compound & space group & system & method & remark & electron effective mass m* [m_0] & experimental value \\
\hline
MgCoO2 & P3m1 & - & DFT-PBE & not the ground state; doubtful & 1.52 & - \\
orthorhombic gallium aluminum phosphide Ga$_5$AlP$_6$ & C222 & -1.2% isotropic strain within the (001) plane & DFT-r2SCAN & - & 0.33 & - \\
triclinic In$_4$SeS$_3$ & P1 & +1.5% isotropic strain within the (001) plane & r2SCAN+D3(BJ) & doubtful & 0.29 & - \\
SiO2 & Fd-3m & - & PBE+D3(BJ) & - & 1.11 & SiO2 (amorphous): electron mass 0.5 m_e (film, tunnelling effective mass, thermally grown thin oxide, Fowler-Nordheim tunnelling) \\